Computed values

r2SCAN+rVV10 predicts that the etch step (*N)2(*NH)SiCl + H2O(g) → (*N)(*NH)SiCl(OH) + *NH (H2O breaking the Si-N back bond (to *N)) on β-Si3N4(0001) with 6.0 Cl and 6.0 NH per nm² (1.50 nm² cell) has a product Si-O bond length (new bond) of 1.66 Å and a product N-H bond length (new bond) of 1.02 Å.
r2SCAN+rVV10 predicts that the reaction O-H* + Si2Cl6 → O-Si(SiCl3)Cl2* + HCl (first ligand exchange; SiCl3 = trichlorosilyl) on hydroxylated anatase TiO$_{2}$(001) with 4.7×10¹⁴ cm⁻² terminal OH groups (surface cell area 1.28 nm²) (remark: other bonds change too) has a bond distance of the new Si-O bond in the product state of 1.64 Å.
r2SCAN+rVV10 predicts that the reaction Si-H* + Si(OEt)4 → Si-OEt* + SiH(OEt)3 (ligand's swap with surface hydrogen) on H-saturated Si(100)-2×1 (two H per dimer, one on each Si) (1.18 nm² surface cell) has a final-state Si–O bond length (new bond) of 1.65 Å.